## InP/In$_{0.5625}$Al$_{0.4375}$As$_{0.5}$P$_{0.5}$ heterojunction, coherently strained to (001)-oriented InP
HSE06+SOC results
ΔE$_{c}$ (In$_{0.5625}$Al$_{0.4375}$As$_{0.5}$P$_{0.5}$ relative to InP): 0.356 eV
ΔE$_{v}$ (InP relative to In$_{0.5625}$Al$_{0.4375}$As$_{0.5}$P$_{0.5}$): -0.065 eV
theoretical band gap E$_{g}$ of InP: 1.384 eV
theoretical band gap E$_{g}$ of In$_{0.5625}$Al$_{0.4375}$As$_{0.5}$P$_{0.5}$: 1.675 eV

## GaAs/In$_{x}$Al$_{1-x}$P (x = 0.5625) heterojunction, coherently strained to (001)-oriented GaAs
HSE06+SOC results
ΔE$_{c}$ (In$_{0.5625}$Al$_{0.4375}$P relative to GaAs): 0.217 eV
ΔE$_{v}$ (GaAs relative to In$_{0.5625}$Al$_{0.4375}$P): 0.682 eV
theoretical band gap E$_{g}$ of GaAs: 1.304 eV
theoretical band gap E$_{g}$ of In$_{0.5625}$Al$_{0.4375}$P: 2.203 eV